the (-101) twin boundary in monoclinic ZrO2
functional: DFT-PBEsol
remark: not checked against measurements
work of separation: 2.13 J/m²

the Σ17 (334)[1-10] symmetric tilt grain boundary in CsCl-type IrAl
functional: RPBE
remark: not checked against measurements
work of separation: 2.86 J/m²

D023 Al3Zr(114) / 2.6 O atoms per nm² / D023 Al3Zr(114) junction, listed from the bottom up, close-packed rows parallel, the two leads aligned
functional: RPBE
remark: the same calculation in r2SCAN missed its lab check; an idealized interface
work of separation (at the weakest cut): 1.95 J/m²

Σ51(117) symmetric tilt grain boundary with a [1-10] rotation axis in fcc Rh
functional: RPBE
remark: not checked against measurements
work of separation: 3.12 J/m²

the Σ9 (221)[1-10] symmetric tilt grain boundary in fluorite CoSi2
functional: DFT-r2SCAN
remark: not checked against measurements; may include another fault beside the boundary; a lower structure may exist
work of separation: 2.75 J/m²

(113)[1-10] symmetrical tilt grain boundary in C11b WSi2
functional: RPBE
remark: not checked against measurements
work of separation: 2.84 J/m²

the Σ59 (553)[1-10] symmetric tilt grain boundary in diamond-cubic C
functional: DFT-HSE06
remark: not checked against measurements; the work of separation may be too high; may not be converged; the cut leaves faces that lie above the crystal's plain ones
work of separation: 7.74 J/m²

the (22-43)[1-100] symmetric tilt grain boundary in hcp Ru
functional: DFT-r2SCAN
remark: not checked against measurements; the work of separation may be too high; may not be converged
work of separation: 4.90 J/m²